First-principles data

1. Pd3In2S2 in R-3m: r2SCAN meta-GGA Vzz(S) 0.48 ×10²¹ V/m², asymmetry parameter η of the S EFG tensor 0.00, abs(CQ) for S 0.804 MHz, max. NQR freq. (S) 0.402 MHz
2. Y2RhAl3 in R-3m: r2SCAN meta-GGA 4d-projected local density of states at the Fermi level per eV per yttrium atom 0.74, 4d-projected local density of states at the Fermi level per eV per rhodium atom 0.50, 3p-projected local density of states at the Fermi level per eV per aluminum atom 0.27
3. Sr2La4As3O2 in I4/mmm: r2SCAN+rVV10 calculated E_gap 0.0 eV
4. Sc2Ni2Sn in P4/mbm: r2SCAN meta-GGA ωp 4.32 eV, Fermi-surface rms average of vF 4.17 ×10⁵ m/s, λ × ρ0 12.5 ×10⁻¹⁶ Ω m², smallest principal plasma frequency 3.15 eV, maximum Drude plasma frequency 6.00 eV, product of bulk resistivity and mean free path (ρ0λ) along the optimal axis 7.59 ×10⁻¹⁶ Ω m²
5. NASICON-type PbTi4(PO4)6: r2SCAN meta-GGA mean Bader basin volume V_Bader of Pb 22.2 Å³, mean Bader basin volume V_Bader of Ti 6.8 Å³, mean Bader basin volume V_Bader of P 2.7 Å³, mean Bader basin volume V_Bader of O 15.5 Å³
6. Ge2O3 in R-3: r2SCAN+rVV10 shifted to the HSE06 gap n(0) 1.99, ε∞ 3.95, n at 589 nm 2.04, long-wavelength Δn 0.070, birefringence (λ = 589 nm) 0.077, Abbe no. 24
7. Pb2Eu2O7 pyrochlore: r2SCAN meta-GGA nearest-neighbour bond length d(Pb–O) 2.16 Å, nearest-neighbour bond length d(Eu–O) 2.33 Å
8. Cs3Bi2NpSe6 in C2/m: r2SCAN+rVV10 effective mass of electrons 0.64 m_0
9. CaMgCuGa in C2/m: r2SCAN meta-GGA ΔHf -0.2 eV/atom
10. Y8Pt3Se4S in R-3m: r2SCAN meta-GGA average imaginary part of the interband relative permittivity (800–2500 nm) 17
11. Sr2CaIn2Sb4 in C2/m: r2SCAN+rVV10 total DOS at the Fermi energy calculated with SOC 0.09 per eV per atom
12. VNi6Ga in P4/mmm: r2SCAN meta-GGA DOS(EF) 0.19 per eV per atom
13. YPt2CuGa in I-4m2: r2SCAN meta-GGA bandwidth of hyperbolic dispersion 0.00 eV, average imaginary part of the interband relative permittivity (800–2500 nm) 44
14. Ca2LaCu6 in P6/mmm: r2SCAN meta-GGA elastic tensor component C11 108 GPa, elastic tensor component C12 65.1 GPa, elastic tensor component C13 45.8 GPa, elastic tensor component C33 66.0 GPa, elastic tensor component C44 21.4 GPa
15. CaAgSn3 in Cm: r2SCAN meta-GGA interband ε2 at 3 eV 18, interband ε2 at 5 eV 4.2
16. CaIn4Se7 in Pmn2_1: r2SCAN+rVV10 B0 19 GPa
17. La4Cu3O4S4 in I-42m: r2SCAN meta-GGA interband ε2 at 3 eV 0.63, interband ε2 at 5 eV 3.3
18. Sn3Se2S2 in C2/m: r2SCAN+rVV10 average partial charge on tin by Bader partitioning 1.15 e, average partial charge on selenium by Bader partitioning -0.75 e, average partial charge on sulfur by Bader partitioning -0.98 e
19. Na8SnP4 in Fd-3m: r2SCAN meta-GGA VB1–VB2 splitting 0.00 eV
20. AgCrZrS4 in P2/m: r2SCAN meta-GGA atomic volume 21 Å³/atom
21. PdAs2 in C2/c: HSE06 hybrid DFT calculated minimum direct band gap 0.92 eV, calculated fundamental gap including spin–orbit effects 0.78 eV
22. MgPt5Au2 in I4/mmm: r2SCAN meta-GGA volume-normalized absorption cross section of a small nanosphere in water (400–700 nm) 13 μm²/μm³, volume-normalized absorption cross section of a small nanosphere in water (700–1350 nm) 2.9 μm²/μm³
23. BaYAgTe2Se in C2/m: r2SCAN+rVV10 atomic volume 30 Å³/atom
24. LiAgSn2S4 in Fmm2: r2SCAN meta-GGA ΔHf -0.6 eV/atom